First-principles data

LaThN2I (P21/m), at p = 2 GPa / SevenNet-0+D3(BJ) (machine-learned potential) / softest optical mode frequency at q = 0 (negative if unstable) 47.98 cm^-1
Pd3O8 (R-3) / SevenNet-l3i5 (machine-learned potential) / softest optical mode frequency at q = 0 (negative if unstable) 121.4 cm^-1
SrFeCoSi2 (I-4m2), +0.75% isotropic strain within the (001) plane / PET-OMat-S (machine-learned potential) / softest optical mode frequency at q = 0 (negative if unstable) 144.6 cm^-1
Ga7AlAs7P (R3m) / PET-MAD-S 1.6+D3(BJ) (machine-learned potential) / softest optical mode frequency at q = 0 (negative if unstable) 31.60 cm^-1
Mg3ZnSeTe3 (R3m) / PET-OMAD-S (machine-learned potential) / softest optical mode frequency at q = 0 (negative if unstable) 25.61 cm^-1
CaMo2O4 (I41/amd), +2.4% uniaxial strain parallel to [100] / DFT (PBEsol) / softest optical mode frequency at q = 0 (negative if unstable) -321.4 cm^-1
TiRu2 (Cmmm) / PET-OMat-S (machine-learned potential) / softest optical mode frequency at q = 0 (negative if unstable) 106.3 cm^-1
Al5P2AsBi2 (I-4m2) / PET-MAD-S 1.6 (machine-learned potential) / softest optical mode frequency at q = 0 (negative if unstable) 42.66 cm^-1
TiPt5 (Cmmm) / EAM (force field) / softest optical mode frequency at q = 0 (negative if unstable) 81.82 cm^-1
gamma TiAl, -1% uniaxial strain parallel to [001] / DFT (PBEsol) / softest optical mode frequency at q = 0 (negative if unstable) 276.8 cm^-1
In4GaAs4Sb (R3m) / r2SCAN meta-GGA / softest optical mode frequency at q = 0 (negative if unstable) 28.99 cm^-1
TlSbF4 (C2), -2% isotropic strain within the (001) plane / r2SCAN meta-GGA / softest optical mode frequency at q = 0 (negative if unstable) 44.14 cm^-1
AgPt5 (C2/m) / DFT (PBEsol) / softest optical mode frequency at q = 0 (negative if unstable) 81.02 cm^-1
AgHg2InSe4 (I-42m), -1% isotropic strain within the (001) plane / DFT (PBEsol) / softest optical mode frequency at q = 0 (negative if unstable) 22.98 cm^-1
Ca4TeSeF4 (Cmmm), biaxially strained by +3% in the (001) plane, cell otherwise fixed / DFT (PBEsol) / softest optical mode frequency at q = 0 (negative if unstable) 45.17 cm^-1
Ta2ZrWC3 (R3m) / PET-OMat-S (machine-learned potential) / softest optical mode frequency at q = 0 (negative if unstable) 47.90 cm^-1
AlLaSn (P4/nmm) / MACE-MPA-0 (machine-learned potential) / softest optical mode frequency at q = 0 (negative if unstable) 34.12 cm^-1
NaMoCl6 (R-3), +3% uniaxial strain parallel to [0001] / PET-OMat-S (machine-learned potential) / softest optical mode frequency at q = 0 (negative if unstable) 47.11 cm^-1
Sr3GeO5 (P-43m) / DFT (PBEsol) / softest optical mode frequency at q = 0 (negative if unstable) 93.19 cm^-1 / κ_l,avg (300 K) 3.376 W/m·K / isotropic average of the lattice thermal conductivity tensor at room temperature in the absence of isotopic disorder 3.383 W/m·K
Y2SeH4 (R-3m) / r2SCAN meta-GGA / softest optical mode frequency at q = 0 (negative if unstable) 111.0 cm^-1 / ⟨ε_∞⟩ 7.305 / directionally averaged long-wavelength refractive index 2.703
Be3MgSeTe3 (R3m), -1.6% uniaxial strain along [0001] / HSE06 hybrid DFT / softest optical mode frequency at q = 0 (negative if unstable) 37.81 cm^-1
In2Ga4P3As3 (P3m1) / PET-OMat-S (machine-learned potential) / softest optical mode frequency at q = 0 (negative if unstable) 34.77 cm^-1 / κ_l,avg (300 K) 14.37 W/m·K / κ_ph(300 K) perpendicular to the c axis 16.26 W/m·K / κ_ph ∥ c at room temperature 10.58 W/m·K / isotropic average of the lattice thermal conductivity tensor at room temperature in the absence of isotopic disorder 14.55 W/m·K
SrNiLiGa (R3m) / MACE-MPA-0 (machine-learned potential) / softest optical mode frequency at q = 0 (negative if unstable) 69.49 cm^-1
Mg6ZrTe8 (Fm-3m) / PET-OMAD-S+D3(BJ) (machine-learned potential) / softest optical mode frequency at q = 0 (negative if unstable) -28.30 cm^-1
CuH4WNS4 (I-4) / HSE06+D3(BJ) / softest optical mode frequency at q = 0 (negative if unstable) -183.4 cm^-1
CrGe2 (I4/mmm) / HSE06 hybrid DFT / softest optical mode frequency at q = 0 (negative if unstable) 196.1 cm^-1
hexagonal Sb2Te (P-3m1), +1.5% biaxial strain in the (10-10) plane / r²SCAN+D3(BJ) / softest optical mode frequency at q = 0 (negative if unstable) 21.58 cm^-1
BaZnGa (P-6m2) / r2SCAN meta-GGA / softest optical mode frequency at q = 0 (negative if unstable) 76.97 cm^-1 / electronic mean free path at room temperature 3.443 nm
1T-PdSe2 (P-3m1), +1% uniaxial strain along [0001] / HSE06 hybrid DFT / softest optical mode frequency at q = 0 (negative if unstable) 150.1 cm^-1
Cu2AlBS4 (I-4), biaxially strained by +1.6% in the (001) plane, cell otherwise fixed / r2SCAN meta-GGA / softest optical mode frequency at q = 0 (negative if unstable) 86.92 cm^-1
Na2MgTiSe4 (I-4), at p = 1 GPa / HSE06 hybrid DFT / softest optical mode frequency at q = 0 (negative if unstable) 48.75 cm^-1
NbRh3Al2 (P4/mmm) / DFT (PBEsol) / softest optical mode frequency at q = 0 (negative if unstable) 114.5 cm^-1